DFT results

Zr2SnGeTe2 [P4/nmm] | r²SCAN | volume per atom 23.2 Å³ per atom